Simulation summary

| Compound | Space group | System | Theory | Remark | Result |
|---|---|---|---|---|---|
| Be$_{6}$Te$_{5}$Se | Cm | - | DFT (LDA) | - | average bond length from Se to its 4 closest atoms 2.244 Å; average bond length from Te to its 4 closest atoms 2.407 Å |
| ordered Si$_{0.25}$Ge$_{0.75}$ | Imm2 | - | optB86b-vdW | doubtful: so small a gap may close between the k-points | theoretical band gap 0.02 eV |
| TaNb2CN2 | Immm | (010) surface, 8.8 Å film | vdW-DF-cx | - | work function Φ 3.50 eV |
| neighborite (MgNaF$_{3}$) | - | (001) surface plane, slab thickness = 10.7 Å | PBEsol+D3(BJ) | - | EA 2.01 eV |